rhombohedral BaNbP2 [R-3m] | r2SCAN meta-GGA | cell length a 3.799 Å | length of lattice vector c 21.68 Å | crystallographic density Dx 5.371 g/cc | mean nearest-neighbour distance 2.728 Å
monoclinic GaIn3N2Sb2 [Pm], +2.4% uniaxial strain along [001] | HSE06 hybrid DFT | calculated energy band gap 0.00 eV
rhombohedral CsTiS2 [R3m] | rVV10 | E_form -1.43 eV atom⁻¹
tetragonal Sc3CoCu2 [P4/mmm] | r2SCAN meta-GGA | calculated energy band gap 0.00 eV
trigonal Sc6O [P-31m] | r2SCAN meta-GGA | density of states N(E) averaged over approximately EF ± 0.2 eV 1.436 states/eV per atom
Mo3Fe2 [P4/mmm] | r2SCAN meta-GGA | E_form 0.20 eV atom⁻¹
trigonal BaSrIn2P2 [P-3m1] | MACE-MPA-0 (machine-learned potential) | bulk modulus 38 GPa
trigonal Ta2WVTe8 [P3m1], -1.6% biaxial strain in the (0001) plane | r2SCAN+rVV10 | DOS spin polarization near EF 4.74 % | maximum site-projected spin moment 1.221 μ_B | average in-plane stress (σxx + σyy)/2 (tensile > 0) -2.407 GPa